Computed values

| compound | symmetry | functional | result |
|---|---|---|---|
| Hf4Mo | C2/m, monoclinic | HSEsol | density of states within about 0.2 eV of the Fermi level 0.751 states/eV per atom; energy relative to the R-3m structure 14.07 meV/atom |
| TiSi | Cmmm, orthorhombic | r2SCAN+rVV10 | density of states within about 0.2 eV of the Fermi level 0.535 states/eV per atom; mean Fermi velocity 4.833 10⁵ m/s |